Computed values

compound & symmetry & case & theory & remark & density of states within about 0.4 eV of the Fermi level [states/eV per atom] \\
\hline
Cu & Fm-3m & substitutional Pt atom ($\mathrm{Pt_{Cu}}$), 1/27 substitution & r2SCAN+rVV10 & - & 0.266 \\
ordered W$_{0.5}$Mo$_{0.5}$N & P6$_3$/mmc & neutral N self-interstitial ($\mathrm{N_{i}}$), 32-atom host supercell & DFT-PBE & doubtful: the average over energy may be far from the value at the Fermi level itself, and can even change the other way & 0.365 \\
Cu3Pt & Pm-3m & Ag substituting for Cu, 1 in 24 & DFT-PBEsol & - & 0.399 \\
SrAlSi & P-6m2 & In substituting for Al, 1 in 8 & DFT (LDA) & - & 0.402 \\